Ir3La2PdSi4 in P-4m2
functional: DFT-r2SCAN
lowest optical-branch frequency at the BZ center (negative for an imaginary mode): 74.63 cm^-1

Zr2FeGaC in P4/mmm
functional: DFT-HSE06
remark: not the ground state
lowest optical-branch frequency at the BZ center (negative for an imaginary mode): 114.7 cm^-1

Ca2LaO6Ta in R-3
functional: DFT-PBEsol
lowest optical-branch frequency at the BZ center (negative for an imaginary mode): 118.5 cm^-1

C2H6N10O2 in P-1, external pressure of 2 GPa
functional: PET-OMat-S+D3(BJ) (machine-learned potential)
lowest optical-branch frequency at the BZ center (negative for an imaginary mode): 98.11 cm^-1